Computed values

formula & space group & case & theory & remark & formation energy [eV/atom] \\
\hline
Fe₅Co₄Pt & P4/mmm & - & MACE-MPA-0 (machine-learned potential) & - & -0.1 \\
Co₅Al₃ & P3m1 & - & HSE06 & doubtful & -0.1 \\
SrCaAu2In8 & Pmm2 & - & optB88-vdW & doubtful: it includes the strain energy of another functional's geometry & -0.3 \\
CdHgSe₂ & Imma & - & PET-OMAD-S (machine-learned potential) & - & -0.3 \\
Sn₃Mn₃Se₂Te₄ & P3m1 & - & SevenNet-0 (machine-learned potential) & doubtful: it relaxed to a cell whose proportions differ from the given one's by over 8% & -0.2 \\
chalcopyrite LiGaSe₂ & - & - & PBEsol & - & -0.9 \\
PdLi8 & I4/mmm & - & LDA & doubtful: it includes the strain energy of another functional's geometry & -0.1 \\
MgAg5P & P4/mmm & - & WC & doubtful: it includes the strain energy of another functional's geometry & 0.0 \\
Sn2NbS6 & - & sheet & MS0 & - & -0.6 \\
V3Pt5 & P4/mmm & - & PBEsol & - & -0.6 \\
NbCu₃Al₂ & P6₃/mmc & - & HSE06 & - & -0.2 \\
CaMgTeSO₈ & P3m1 & - & PBEsol & - & -1.8 \\